formula	space group	system	functional	result
Sc2Hf3CN4	Cmcm	(010) surface	the study of adsorption in HSE06 (starting from r²SCAN's structures)	adsorption energy of H by HSE06 0.18 eV
trigonal Hg2TiTeS (0001) surface	P-3m1	-	r2SCAN meta-GGA	work function 5.75 eV